When the C-site vacancy in the interface region of SiO2 on a 4H-SiC(11-20) substrate (4-fold Si-coordinated site in 4H-SiC, 2.3 Å away from interface 1) is calculated with HISS (remark: one site in one model; involves a charge that breaks a bond of the interface's own; the same calculation in HSE06 missed its lab check), the transition level above valence band of 4H-SiC (-1/-2) is 3.58 eV.